CuIrLa₂O₆ [#12]; DFT (r2SCAN); nearest neighbours (Cu–O) 1.97 Å; nearest neighbours (Ir–O) 1.98 Å; nearest neighbours (La–O) 2.33 Å
Mg₁₄MnNiO₁₆ [#123]; r²SCAN+U; nearest neighbours (Mg–O) 2.05 Å; nearest neighbours (Mn–O) 2.11 Å; nearest neighbours (Ni–O) 2.11 Å
Cs4Ca3F10 [I4/mmm]; DFT (r2SCAN); nearest neighbours (Ca–F) 2.24 Å; nearest neighbours (Cs–F) 2.97 Å
CrSe₃Ti [#11]; DFT (r2SCAN); nearest neighbours (Cr–Se) 2.50 Å; nearest neighbours (Ti–Se) 2.50 Å
Au₂MgZr [#123]; DFT (r2SCAN); nearest neighbours (Mg–Au) 2.84 Å; nearest neighbours (Zr–Au) 2.97 Å
AuCu₂Si [#47]; DFT (r2SCAN); nearest neighbours (Cu–Cu) 2.42 Å; nearest neighbours (Cu–Si) 2.59 Å; nearest neighbours (Au–Si) 2.63 Å
CoPt [Cmcm]; DFT (r2SCAN); nearest neighbours (Co–Co) 2.39 Å; nearest neighbours (Co–Pt) 2.61 Å
CuInSe₂TeZr [#63]; r²SCAN+rVV10; nearest neighbours (Cu–Se) 2.41 Å; nearest neighbours (Cu–Te) 2.59 Å; nearest neighbours (Zr–Se) 2.73 Å; nearest neighbours (In–Se) 3.18 Å
CaIrP [#26]; DFT (r2SCAN); nearest neighbours (Ir–P) 2.22 Å; nearest neighbours (Ca–P) 3.01 Å; nearest neighbours (Ca–Ir) 3.02 Å
Ac2CrTeO8 [P-1]; DFT (r2SCAN); nearest neighbours (Cr–O) 1.85 Å; nearest neighbours (Te–O) 1.90 Å; nearest neighbours (Ac–O) 2.45 Å
Ir₂RhZr₃ [#71]; DFT (r2SCAN); nearest neighbours (Zr–Ir) 2.73 Å; nearest neighbours (Zr–Rh) 2.73 Å
Ge₂InSe₃Y₆ [#12]; r²SCAN+rVV10; nearest neighbours (Y–Se) 2.86 Å; nearest neighbours (Y–Ge) 2.88 Å; nearest neighbours (Y–In) 3.00 Å
LaTiSb2 [P4/nmm]; r²SCAN+rVV10; nearest neighbours (Ti–Sb) 2.85 Å; nearest neighbours (Sb–Sb) 3.05 Å; nearest neighbours (La–Sb) 3.31 Å
BaBi₂CdMg [#156]; r²SCAN+rVV10; nearest neighbours (Cd–Bi) 2.97 Å; nearest neighbours (Mg–Bi) 2.97 Å; nearest neighbours (Ba–Bi) 3.53 Å
BaGa₁₂Zn₆ [#166]; DFT (r2SCAN); nearest neighbours (Ga–Ga) 2.51 Å; nearest neighbours (Zn–Ga) 2.52 Å; nearest neighbours (Ba–Ga) 3.42 Å
Ac₂Rb₃S₆Th [#12]; r²SCAN+rVV10; nearest neighbours (Th–S) 2.84 Å; nearest neighbours (Ac–S) 3.01 Å; nearest neighbours (Rb–S) 3.31 Å
Ba₃LaO₉Ta₂ [#164]; DFT (r2SCAN); nearest neighbours (Ta–O) 1.95 Å; nearest neighbours (La–O) 2.36 Å; nearest neighbours (Ba–O) 2.92 Å
Ag₄Au₅Mn [#123]; DFT (r2SCAN); nearest neighbours (Mn–Au) 2.81 Å; nearest neighbours (Ag–Au) 2.84 Å
CoCr₂Ni [#47]; DFT (r2SCAN); nearest neighbours (Cr–Co) 2.53 Å; nearest neighbours (Cr–Ni) 2.53 Å
Cu₂F₆NaRb [#47]; r²SCAN+U; nearest neighbours (Cu–F) 1.91 Å; nearest neighbours (Na–F) 2.59 Å; nearest neighbours (Rb–F) 2.89 Å
BrCsF₂ [#62]; DFT (r2SCAN); nearest neighbours (Br–F) 1.96 Å; nearest neighbours (Cs–F) 3.00 Å
GaPTi₄ [#124]; DFT (r2SCAN); nearest neighbours (Ga–Ga) 2.49 Å; nearest neighbours (P–P) 2.49 Å; nearest neighbours (Ti–P) 2.57 Å
MgPd2Ag2 [C2/m]; DFT (r2SCAN); nearest neighbours (Ag–Ag) 2.77 Å; nearest neighbours (Mg–Pd) 2.78 Å
AlInMg₆ [#123]; DFT (r2SCAN); nearest neighbours (Mg–Al) 3.07 Å; nearest neighbours (Mg–Mg) 3.07 Å; nearest neighbours (Mg–In) 3.12 Å